HCl(ads) on Cl-precovered Ru(0001) with an Cl areal density of 7.9 × 10^14 cm⁻², lateral cell area: 1.02 nm² / RPBE//rev-vdW-DF2 (remark: the same calculation in rev-vdW-DF2 missed its lab check on clean surfaces) / ΔE_ads (negative for stable adsorption) 0.08 eV
Si, substitutional gold atom neighboring oxygen in an interstitial position, charge 0, spin 1/2, about Cs symmetry, nucleus: Si with 3 Si at 2.33 to 2.36 Å and 1 Au at 2.42 Å, with the most spin, mean of 2 alike / DD-PBE0 on HSE06 geometries (remark: the isotropic part lacks core polarization) / ²⁹Si a_iso -73.4 MHz / silicon-29 dipolar hyperfine coupling constant (A∥ − A_iso)/2 -20.7 MHz